Computed values

Task: estimate the r2SCAN+rVV10 result for the reaction Hf(NMe2)4 → Hf(NMe2)3* + NMe2* (Hf(NMe2)4 = tetrakis(dimethylamido)hafnium) on bare cubic TaN(100), distorted (1.54 nm² cell) (remark: a structure isn't fully relaxed; the ideal slab's distortion is peculiar to this cell).
Answer: QTAIM charge of the reacting Ta atom at the transition state 1.72 e and QTAIM charge of the reacting Hf atom at the transition state 2.21 e